Q: What does HSE06 give for an aluminum–fluorine defect pair (Al_Si–F_O) in alpha-quartz SiO2 (charge -1, spin 1/2, about C1 symmetry, nucleus: O with 1 Si at 1.57 Å and 1 Al at 1.72 Å, 3.76 Å from the atom with the most spin) (remark: this charge is never the stable one)?
A: The integrated p spin density inside the atomic PAW sphere is 0.006 electrons.

Q: What does HSE06 give for a nickel interstitial defect (Ni_i) in monoclinic HfO2 [P21/c] (charge +3, spin 1/2, about C1 symmetry, nucleus: O with 4 Hf at 2.15 to 2.27 Å, 2.62 Å from the atom with the most spin)?
A: The integrated p spin density inside the atomic PAW sphere is 0.043 electrons.